Calculated properties

We ran PBE on rhombohedral Al2 As1 P1 in R3m (biaxial ε_∥ = +1.5%, (11-20) plane) and found that its strain energy is 4.857 meV atom⁻¹ and its average in-plane stress (tensile positive) is 2.302 GPa.